Calculated properties

surface reaction cyclo[CCHCH(O)CHCHCH](ads) → cyclo[CCCH(O)CHCHCH](ads) + H(ads) on Ru(10-15) | RPBE//rev-vdW-DF2 | activation barrier relative to the adsorbed reactant 0.35 eV
dissociation step *Mo(C<sub>6</sub>H<sub>6</sub>)(CO)<sub>3</sub> → *Mo(C<sub>6</sub>H<sub>6</sub>)(CO)<sub>2</sub> + *CO on O/Mo(110) with 11.4 O atoms per nm² already on the surface, 1.75 nm² cell | RPBE//rev-vdW-DF2 (remark: the layer rearranges into a higher form than its reference, and a lower one may exist; the layer has a lower arrangement that the search missed; the reactant is unbound in this method, so this means little) | activation barrier relative to the adsorbed reactant 0.42 eV